According to MACE-MPA-0 (machine-learned potential), MgPt2Ni [Cmmm] (strained +6.75% in shear between [010] and [100]) (remark: without LO-TO splitting) has an ω_max(Γ) of 334 1/cm.